Computed values

| Compound | Symmetry | System | Theory | Remark | top zone-centre optical mode [cm⁻¹] |
|---|---|---|---|---|---|
| monoclinic Ca2Ge3 | C2/m | - | PET-OMat-S (machine-learned potential) | without LO-TO splitting | 214 |
| K4H3F | I4/mmm | at 1.5 GPa | DFT-PBEsol | without LO-TO splitting | 686 |
| rhombohedral NaRuF6 | R-3 | biaxially strained by -0.5% in the (0001) plane | DFT-r2SCAN | without LO-TO splitting | 660 |
| tetragonal RbCl2F | P4/mmm | +0.5% uniaxial deformation along [100] | DFT (LDA) | without LO-TO splitting | 452 |
| trigonal HfZr3In2 | P-3m1 | - | DFT-r2SCAN | without LO-TO splitting | 209 |
| Ga3AlAs2Sb2 | Pmm2 | -0.8% biaxial strain in the (100) plane | DFT-PBEsol | without LO-TO splitting | 348 |
| cubic TiNbMoPt | F-43m | - | DFT-PBEsol | without LO-TO splitting | 228 |
| AlB2-type VB2 | P6/mmm | +4.5% shear deformation between [0001] and [1-100] | DFT-HSE06 | without LO-TO splitting | 960 |
| rhombohedral CdIn2GeO6 | R3 | - | MACE-MPA-0 (machine-learned potential) | without LO-TO splitting | 594 |
| rhombohedral GaGeSb | R-3m | - | DFT (LDA) | without LO-TO splitting | 257 |
| orthorhombic HfTi2C | Cmmm | - | DFT-PBEsol | without LO-TO splitting | 657 |
| cubic TiNb | Pm-3m | - | DFT-r2SCAN | without LO-TO splitting | 215 |
| Ti3Sn | Pm-3m | -0.8% biaxial strain in the (001) plane | BEEF-vdW | without LO-TO splitting | 245 |
| montroydite (HgO) | Pnma | - | r2SCAN+D3(BJ) | without LO-TO splitting | 580 |
| orthorhombic Zr2PtIrSi2 | Pmn21 | - | DFT-PBEsol | without LO-TO splitting | 394 |
| tetragonal Cs2Ba2AsSb | P4mm | P = 2 GPa | DFT-PBEsol | without LO-TO splitting | 136 |